Computed values

| Compound | Symmetry | Case | Method | Remark | Result |
|---|---|---|---|---|---|
| Ta4N5 | No. 87 | (100) in-plane biaxial strain of -2% | PET-OMAD-S (machine-learned potential) | - | elastic strain energy 19.50 meV per atom; average in-plane stress (σxx + σyy)/2 (tensile > 0) -14.68 GPa |
| Ag5Si | No. 38 | +3% uniaxial deformation along [100], cell otherwise fixed | PET-MAD-S 1.6 (machine-learned potential) | - | elastic strain energy 6.298 meV per atom; uniaxial stress (tension positive) 3.705 GPa |
| Rh7Sn3 | No. 12 | under uniaxial strain of +1.5% in the [010] direction | MACE-MPA-0 (machine-learned potential) | - | elastic strain energy 1.439 meV per atom; uniaxial stress (tension positive) 1.940 GPa |
| MnFe14Si | No. 65 | +2.25% uniaxial deformation along [100], cell otherwise fixed | PBEsol | doubtful | elastic strain energy 4.999 meV per atom |